formula	symmetry	case	theory	result	measured
tungsten carbide WC₂	P6₃/mmc, hexagonal	-	GGA-PBEsol	density 12.48 g/cm³; mean distance to the nearest neighbour 1.819 Å; lattice constant a 2.734 Å; lattice constant c 17.10 Å; mean distance from the C site to its 3 nearest neighbours 1.681 Å	-
ReMoSe2S2	P3m1	-	PBE+D3(BJ)	density 7.696 g/cm³; mean distance to the nearest neighbour 2.437 Å; lattice constant a 3.184 Å; lattice constant c 12.39 Å; mean distance from the Re site to its 6 nearest neighbours 2.469 Å	-
1T-tungsten disulphide	-	under an applied pressure of 0.5 GPa	rev-vdW-DF2	density 7.765 g/cm³; mean distance to the nearest neighbour 2.428 Å; shortest distance from W to another atom 2.428 Å	WS2 (hexagonal, P63/mmc) at ambient pressure: density = 7.5 g/cm³ (298 K)
HfZrN	Cmmm	-	GGA-PBE	density 9.909 g/cm³; mean distance to the nearest neighbour 2.247 Å; lattice constant a 7.546 Å; lattice constant c 3.279 Å; mean distance from the Zr site to its 3 nearest neighbours 2.271 Å	-
In₆As₂PSb₃	P31m, trigonal	-	GGA-PBE	density 5.272 g/cm³; mean distance to the nearest neighbour 2.693 Å; lattice constant a 7.787 Å; lattice constant c 7.407 Å; mean distance from the In site to its 4 nearest neighbours 2.764 Å	-
intermetallic WNbMo₂	P2/m, monoclinic	-	GGA-PBEsol	density 12.24 g/cm³; mean distance to the nearest neighbour 2.735 Å; lattice constant a 2.743 Å; lattice constant b 4.467 Å; lattice constant c 5.265 Å; β of the conventional cell 99.78 °	-
indium(III) nitride	P6₃/mmc, hexagonal	-	GGA-PBE	density 8.015 g/cm³; mean distance to the nearest neighbour 2.374 Å; lattice constant a 3.290 Å; lattice constant c 5.693 Å; shortest distance from In to another atom 2.374 Å	InN (P63mc): density = 6.81 g/cm³ (298 K)
intermetallic Au₅Ag₃Sn₈	P-3m1, trigonal	-	GGA-PBEsol	density 10.45 g/cm³; mean distance to the nearest neighbour 2.794 Å; lattice constant a 4.325 Å; lattice constant c 22.16 Å; mean distance from the Ag site to its 8 nearest neighbours 2.857 Å	-
intermetallic Li₃Mg₂Bi₂	C2/m, monoclinic	-	GGA-PBEsol	density 5.083 g/cm³; mean distance to the nearest neighbour 2.782 Å; lattice constant a 13.14 Å; lattice constant b 4.292 Å; lattice constant c 6.285 Å; β of the conventional cell 116.1 °	-
B3Al3N4P2	Cm	-	GGA-PBEsol	density 2.997 g/cm³; mean distance to the nearest neighbour 1.682 Å; lattice constant a 11.90 Å; lattice constant b 3.129 Å; lattice constant c 7.088 Å; β of the conventional cell 103.7 °	-
sodium titanium molybdenum oxide Na₂TiMoO₆	P4/mmm, tetragonal	-	GGA-PBE	density 4.042 g/cm³; mean distance to the nearest neighbour 2.048 Å; lattice constant a 3.877 Å; lattice constant c 7.811 Å; mean distance from the Na site to its 4 nearest neighbours 2.584 Å	-
SiZrN₂	P4/mmm, tetragonal	-	GGA-PBEsol	density 5.499 g/cm³; mean distance to the nearest neighbour 2.223 Å; lattice constant a 3.144 Å; lattice constant c 4.500 Å; mean distance from the Si site to its 6 nearest neighbours 2.232 Å	-